DFT results

Compound	Space group	Case	Method	Result
CrPdAu$_{2}$	P4/mmm	neutral Au antisite on the Cr site (Au$_{Cr}$), cell size N$_{atoms}$ = 32	DFT-PBEsol	N(E) within ~0.4 eV of E$_{F}$ 0.667 states/eV per atom; near-E$_{F}$ spin polarization 76.54 %; total magnetization of the cell 28.27 Bohr magnetons; largest atomic spin magnetic moment 3.600 Bohr magnetons
Cs$_{2}$MgI$_{4}$ (100)	I4/mmm	d$_{slab}$ = 14.5 Å	DFT-PBEsol	calculated direct band gap 2.817 eV
CaYPt2	Fm-3m	(110) surface, 9.7 Å film	DFT-r2SCAN	work function Φ 3.06 eV
Pd$_{6}$Au$_{2}$Ag (001)	C2/m	d$_{slab}$ = 7.9 Å	HSE12s	work function Φ 4.81 eV
MgGeSbAs	I212121	-	DFT-PBEsol	E$_{form}$ -0.11 eV per atom
HfZrTi$_{2}$N$_{4}$	P4mm	Pb substitutional on Ti (Pb$_{Ti}$) (site 2 of 2), substitution level 1/8	r²SCAN+SOC	N(E) within ~0.4 eV of E$_{F}$ 0.345 states/eV per atom
ZrCr$_{6}$P$_{4}$	P$\bar{6}$m2	-	optPBE-vdW	N(E) within ~0.4 eV of E$_{F}$ 1.114 states/eV per atom
HfZr$_{5}$N$_{5}$	C2/m	-	r²SCAN+SOC	N(E) within ~0.4 eV of E$_{F}$ 0.364 states/eV per atom